Compound; Space group; System; Theory; Remark; Result; measured
3R-molybdenum diselenide; -; ultrathin sheet, layer number N = 1; PET-OMat-S+D3(BJ) (machine-learned potential); -; formation energy -0.6 eV atom⁻¹; -
FeCo₂Si₆; P-3m1; -; PET-OMat-S (machine-learned potential); -; formation energy -0.4 eV atom⁻¹; -
platinum ditelluride (PtTe₂); -; ultrathin sheet; r²SCAN; -; valence band maximum below the vacuum level 4.9 eV; -
Si₃Ge₅; Amm2; -; DFT-LDA; doubtful: the gap is so narrow that the bands may be crossed or inverted; calculated VBM–CBM gap 0.1 eV; -
orthorhombic lanthanum tantalate; -; (010) surface, film thickness 7.5 Å; GGA-PBE; -; surface energy σ 0.6 J m⁻²; -
ZrTaNb₂N₄; P3m1; (11-20) surface, film thickness 7.5 Å; r2SCAN+D3(BJ)-ATM; -; workfunction 4.0 eV; -
NbWTe₂S₂; -; ultrathin sheet; PET-OMAD-S (machine-learned potential); -; formation energy -0.6 eV atom⁻¹; -
hcp magnesium metal; P6₃/mmc; (0001) surface, film thickness 15.5 Å; GGA-PBE; doubtful: it includes the strain energy of another functional's geometry; surface energy σ 0.6 J m⁻²; Mg (P63/mmc): mean surface energy = 0.79 J/m²
K₂BiSbF₁₂; Cmmm; -; GGA-PBE; -; average volume per atom 18 A^3/atom; -
cotunnite-type calcium hydride; -; (010) surface, film thickness 8.9 Å; r²SCAN; -; calculated VBM–CBM gap 3.8 eV; -
InGaAsSb; P3m1; neutral antimony-on-gallium antisite, supercell of 36 atoms; r²SCAN; doubtful; "total spin moment ms of the cell 0.250 μB; largest atomic spin magnetic moment 0.027 μB"; -
Al2PSb; R3m; (11-20) surface, 4.1 Å film; GGA-PBEsol; -; valence band maximum below the vacuum level 5.6 eV; -